formula & system & theory & remark & result \\
\hline
low-density a-InGaZnO$_{4}$ model with ρ = 5.53 g·cm⁻³ & O atom (bonded to 1 In, 2 Ga and 1 Zn; 3.50 Å from the defect) at interstitial H (charge -1; as H on metal; nearest metals In at 1.9 Å, In at 2.0 Å, Zn at 2.2 Å, Ga at 3.2 Å and Zn at 3.3 Å) & r²SCAN & such values missed their lab check; a learned potential made the glass; usually not the lowest form at this charge & ¹⁷O quadrupole coupling C_Q (eQV_zz/h) 2.45 MHz; quadrupole asymmetry parameter η 0.82 \\
Mo(110), with half a layer of O in threefold hollows (2×1) & Cl atom (bonded to 3 Mo of the surface) of reacted SiCl4 (split into Cl3Si (on O) and Cl (on Mo)), coverage 0.89 per nm² & RPBE ΔSCF on r²SCAN+rVV10 geometries & its lab check passed, but had no case like this; other products may be lower & Cl 2p3/2 core-level binding energy relative to E$_{F}$ (calibrated against one experimental peak) 199.13 eV \\